DFT results

Compound & System & Method & Remark & Result \\
\hline
alpha-cristobalite SiO$_2$ (101) surface carrying 4.9 × 10¹⁴ single silanols/cm² & band of the O-H stretch of OH bonded to Si (one mode per cell) at the reacting site after the step O-HfCl3* + iPrOH → O-HfCl2(OiPr)* + HCl (earlier: HfCl4 binds at O-H and loses Cl as HCl), 1.6 nm² surface cell & rev-vdW-DF2 & the product may have lower forms & mean length of the bonds involved in the stretch 0.974 Å \\
H-terminated Ge(111) (one H per surface Ge atom) & etch step (*Ge)SiH2(OH) → *GeH + SiH(OH)(g) (SiH(OH) leaving), cell area 1.25 nm² & r2SCAN+rVV10 & this method missed its lab check on desorption & reaction energy E$_{rxn}$ with the separated products as the final state 2.55 eV \\